Computed values

- (001)-oriented fluorinated monoclinic HfO2 with 7.6 bridging F per nm², recoil ejection of Hf from the surface, kick 50° from the outward normal at a random open azimuth to the Hf atom, which has 4 Hf-O and 2 Hf-F bonds to the surface and lies 1.13 Å below the highest atom, 1.06 nm² cell at 0 K: r2SCAN molecular dynamics (remark: not checked against measurements; may be off, as the trajectory didn't conserve energy well) outward translational energy of desorbed HfO2 (estimated, 36.23 eV recoil) 1.34 eV
- 2H-aluminum nitride, Si(Al)–Zr(Al) pair, in its lowest form at each charge: DD-r2SCAN (remark: not checked against measurements) transition level ε(+/0) measured from the VBM 5.27 eV, d(E_T − E_V)/dp, +1/0 level 7 meV/GPa, d(E_C − E_T)/dp, +1/0 level 37 meV/GPa
- (101) surface of α-cristobalite SiO2 with 4.9 Q³ silanols/nm², gain peak (mostly the O-H stretch of OH bonded to Ru and Si) in the infrared difference spectrum (after less before, reacting groups only, field normal to the surface, 20 cm-1 line width) of the step O-Ru(C5H5)* + H2O → O-Ru(OH)* + CpH (earlier: RuCp2 binds at O-H and loses Cp as CpH), 1.6 nm² cell: r2SCAN+rVV10 (remark: such values missed their lab check in r2SCAN+rVV10; the product may have lower forms) harm. freq. 3691 1/cm
- amorphous In-Ga-Zn oxide (In:Ga:Zn = 1:4:1), O atom (bonded to 2 In and 1 Ga; 3.91 Å from the defect) at an O vacancy (charge 0; the missing O was bonded to 3 In and 1 Ga; nearest metals Ga at 1.6 Å, In at 1.8 Å, In at 2.6 Å, In at 2.7 Å and Ga at 3.2 Å): HSE06 on r2SCAN geometries (remark: such values missed their lab check; a learned potential made the glass) ¹⁷O quadrupolar coupling constant C_Q 3.88 MHz